ωB97M-V/SMD//B3LYP-D4 with no outer waters predicts that [Zr(SO₃)(OH)₂(H₂O)₄]⁰(aq) (dodecahedral, singlet, ligand bound by 2 O; ligand, in any protonation state: sulfite) has a lowest Wiberg bond order from Zr to the ligand's O of 0.44, a highest Wiberg bond order from Zr to the ligand's O of 0.49, a minimum zirconium–hydroxide Wiberg bond index of 0.75, a maximum Zr–OH Wiberg bond index of 0.80, a lowest Zr–O(H2O) WBI of 0.27 and a largest Zr–water Wiberg bond order of 0.30.